Simulation summary

Compound & Space group & Case & Functional & Remark & Result \\
\hline
reaction chd* → cyclo[CH2CHCHCHCHCH]* + H* on Ir(111) precovered with 1.9 (MeCp) per nm² & - & 1.61 nm² cell, chd: 1,3-cyclohexadiene & harmonic transition-state theory on RPBE//rev-vdW-DF2 & may be too fast, as any rise to the separated fragments isn't counted & log10 of the forward rate constant in s⁻¹ (200 °C) 5.5; log10 of the forward rate constant in s⁻¹ (300 °C) 6.8; log10 of the forward rate constant in s⁻¹ (400 °C) 7.8 \\
pentatitanium trisilicide & #193 & cadmium at the silicon position, rich limits from the elemental reference phases or the onset of spontaneous vacancy formation, neglecting secondary compound phases & optB86b-vdW on r²SCAN geometries & not checked against measurements & solution energy (Ti-rich, Cd from bulk Cd) 0.81 eV; solution energy (Si-rich, Cd from bulk Cd) 2.88 eV \\
P on Si's site with added H near the interface of SiO2 on the polar faces of 4H-SiC & - & 5.8 Å into the 4H-SiC from interface 1, the Si face, (0001), of 4H-SiC against SiO2 & HISS & one site in one model; a metastable level in HSE06; the passivant doesn't stay bonded at the defect; the same calculation in HSE06 missed its lab check & transition level above valence band of 4H-SiC (+2/+1) 2.38 eV; transition level above valence band of 4H-SiC (+1/0) 1.06 eV \\
reaction HCl* → Cl* + H* on Al/Co-terminated CoAl(110) precovered with 7.7 Cl per nm² & - & slab area 0.91 × 10⁻¹⁴ cm² per cell & optB88-vdW//rev-vdW-DF2 & the same calculation in rev-vdW-DF2 missed its lab check on clean surfaces' barriers; the saddle is mainly another motion than the bond's breaking & activation barrier from the adsorbed reactant 0.30 eV; reverse activation barrier from the separately adsorbed products 1.48 eV \\